{"compound": "Li2MgIr", "space_group": "P-43m", "system": "(110) surface, ending in half a plane of Li over Li2Mg2Ir2 and, on the other side, ending in half a plane of Li over Li4Mg2Ir2", "method": "r2SCAN", "surface energy averaged over both terminations [J/m^2]": 1.15, "isotropic part of the mean tensile surface stress [N/m]": 0.6}
{"compound": "orthorhombic ordered GeSe0.75S0.25(100) slab", "space_group": "Pmn21, orthorhombic", "system": "Ge2Se2 termination above Ge2SeS and, on the other side, Ge2SeS termination above Ge2Se2", "method": "r2SCAN", "surface energy averaged over both terminations [J/m^2]": 0.094, "isotropic part of the mean tensile surface stress [N/m]": 0.2}
{"compound": "rhombohedral Zr2GaC(0001) slab", "space_group": "R-3m, rhombohedral", "system": "Zr termination above C and, on the other side, Ga termination above Zr", "method": "r2SCAN", "surface energy averaged over both terminations [J/m^2]": 2.01, "isotropic part of the mean tensile surface stress [N/m]": 2.1}
{"compound": "tetragonal Sr5In3(112) slab", "space_group": "I4/mcm, tetragonal", "system": "2 Sr termination above Sr and, on the other side, Sr termination above 2 Sr", "method": "r2SCAN", "surface energy averaged over both terminations [J/m^2]": 0.50, "isotropic part of the mean tensile surface stress [N/m]": 0.4}
{"compound": "monoclinic LaY3S6(100) slab", "space_group": "P21/m, monoclinic", "system": "S termination above Y and S", "method": "r2SCAN", "surface energy averaged over both terminations [J/m^2]": 0.81, "isotropic part of the mean tensile surface stress [N/m]": 0.0}
{"compound": "ZnCr3(SO4)6", "space_group": "R3", "system": "(01-12) surface, ending in O over half a plane of O and O and, on the other side, ending in half a plane of O over O", "method": "r2SCAN", "surface energy averaged over both terminations [J/m^2]": 0.51, "isotropic part of the mean tensile surface stress [N/m]": 0.8}
{"compound": "monoclinic IrV3O9(001) slab", "space_group": "C2/c, monoclinic", "system": "half a layer of IrO termination above O", "method": "r2SCAN+U", "surface energy averaged over both terminations [J/m^2]": 0.97, "E_CBM − ESS (lowest unoccupied surface state) [eV]": 0.57, "isotropic part of the mean tensile surface stress [N/m]": 0.4}
{"compound": "Lu2CoAl3", "space_group": "P63/mmc", "system": "(10-11) surface, ending in half a plane of Lu over 2 Al and, on the other side, ending in half a plane of Lu over Lu and Al", "method": "r2SCAN", "surface energy averaged over both terminations [J/m^2]": 1.66, "isotropic part of the mean tensile surface stress [N/m]": 1.4}
{"compound": "tetragonal ordered Ta0.25Nb0.75Ru(100) slab", "space_group": "P4/mmm, tetragonal", "system": "TaNb3 termination above 4 Ru and, on the other side, 4 Ru termination above TaNb3", "method": "r2SCAN", "surface energy averaged over both terminations [J/m^2]": 2.60, "isotropic part of the mean tensile surface stress [N/m]": 2.1}
{"compound": "cubic Mg6SiO8(100) slab", "space_group": "Fm-3m, cubic", "system": "O termination above Mg4O2 and, on the other side, Mg2SiO4 termination above O", "method": "r2SCAN", "surface energy averaged over both terminations [J/m^2]": 1.04, "filled surface-state level above Ev [eV]": 0.41, "E_CBM − ESS (lowest unoccupied surface state) [eV]": 1.15, "isotropic part of the mean tensile surface stress [N/m]": 2.7}
{"compound": "tetragonal Pt3Ga(110) slab", "space_group": "I4/mcm, tetragonal", "system": "Pt2Ga2 termination above Pt and, on the other side, Pt termination above 2 Pt", "method": "r2SCAN", "surface energy averaged over both terminations [J/m^2]": 1.91, "isotropic part of the mean tensile surface stress [N/m]": 2.4}
{"compound": "triclinic ZnIn3AsTe4(013) slab", "space_group": "P1, triclinic", "system": "InTe2 termination above ZnIn2AsTe and, on the other side, Te termination above ZnIn2AsTe", "method": "r2SCAN+rVV10", "surface energy averaged over both terminations [J/m^2]": 0.53, "filled surface-state level above Ev [eV]": 0.12, "isotropic part of the mean tensile surface stress [N/m]": 0.2}
{"compound": "monoclinic Ni7Si8(001) slab", "space_group": "P2/m, monoclinic", "system": "Si termination above 2 Ni and, on the other side, Si termination above Ni, Ni, Si, Si and Ni", "method": "r2SCAN", "surface energy averaged over both terminations [J/m^2]": 1.62, "isotropic part of the mean tensile surface stress [N/m]": -0.6}
{"compound": "YMg10Ag2", "space_group": "Fmmm", "system": "(011) surface, ending in YMg4 over Mg and, on the other side, ending in Mg over Mg and Mg2Ag2", "method": "r2SCAN", "surface energy averaged over both terminations [J/m^2]": 0.86, "isotropic part of the mean tensile surface stress [N/m]": 0.6}
{"compound": "tetragonal Gd5Au2Sb(110) slab", "space_group": "I4/mcm, tetragonal", "system": "half a layer of Gd termination above Gd2Sb2 and, on the other side, half a layer of Gd termination above Au", "method": "r2SCAN", "surface energy averaged over both terminations [J/m^2]": 1.06, "isotropic part of the mean tensile surface stress [N/m]": 1.1}
{"compound": "Sr2NiUO6", "space_group": "P21/c", "system": "(001) surface, ending in 2 O over NiU and, on the other side, ending in Sr2O2 over 2 O", "method": "r2SCAN+U", "surface energy averaged over both terminations [J/m^2]": 1.11, "filled surface-state level above Ev [eV]": 0.30, "E_CBM − ESS (lowest unoccupied surface state) [eV]": 0.31, "isotropic part of the mean tensile surface stress [N/m]": 1.8}
{"compound": "ScCu2", "space_group": "I4/mmm", "system": "(101) surface, ending in Sc over Cu and, on the other side, ending in Cu over Cu", "method": "r2SCAN", "surface energy averaged over both terminations [J/m^2]": 1.96, "isotropic part of the mean tensile surface stress [N/m]": 1.7}
{"compound": "cubic BaZn13(111) slab", "space_group": "Fm-3c, cubic", "system": "Ba termination above 3 Zn and, on the other side, 3 Zn termination above 3 Zn and Zn", "method": "r2SCAN", "surface energy averaged over both terminations [J/m^2]": 1.12, "isotropic part of the mean tensile surface stress [N/m]": 0.7}
{"compound": "La3Pd2ZnIn3", "space_group": "P-62m", "system": "(11-21) surface, ending in 2 Pd over 2 La and, on the other side, ending in ZnIn over La", "method": "r2SCAN", "surface energy averaged over both terminations [J/m^2]": 0.94, "isotropic part of the mean tensile surface stress [N/m]": 1.0}
{"compound": "monoclinic ordered Ge0.4375Si0.5625(001) slab", "space_group": "Pm, monoclinic", "system": "Ge2Si2 termination above GeSi3, Ge3Si, GeSi3, Ge2Si2 and GeSi3 and, on the other side, 4 Ge termination above 4 Si", "method": "r2SCAN", "surface energy averaged over both terminations [J/m^2]": 1.40, "isotropic part of the mean tensile surface stress [N/m]": 0.3}
{"compound": "cubic FeIr3(110) slab", "space_group": "Pm-3m, cubic", "system": "FeIr termination above 2 Ir and, on the other side, 2 Ir termination above FeIr", "method": "r2SCAN", "surface energy averaged over both terminations [J/m^2]": 2.75, "isotropic part of the mean tensile surface stress [N/m]": 2.6}
{"compound": "tetragonal Zr3SiO8(101) slab", "space_group": "I-42m, tetragonal", "system": "O termination above Zr and O", "method": "r2SCAN", "surface energy averaged over both terminations [J/m^2]": 1.63, "filled surface-state level above Ev [eV]": 0.13, "E_CBM − ESS (lowest unoccupied surface state) [eV]": 0.32, "isotropic part of the mean tensile surface stress [N/m]": 2.8}
{"compound": "monoclinic ordered Hg0.5Cd0.5Se(11-3) slab", "space_group": "Cm, monoclinic", "system": "HgCdSe2 termination above HgCdSe2", "method": "r2SCAN+rVV10", "surface energy averaged over both terminations [J/m^2]": 0.38, "isotropic part of the mean tensile surface stress [N/m]": 0.3}
{"compound": "trigonal Zr10Al6O(0001) slab", "space_group": "P-31m, trigonal", "system": "2 Zr termination above Zr3Al3 and, on the other side, Zr3Al3 termination above Zr2O", "method": "r2SCAN", "surface energy averaged over both terminations [J/m^2]": 1.77, "isotropic part of the mean tensile surface stress [N/m]": 1.4}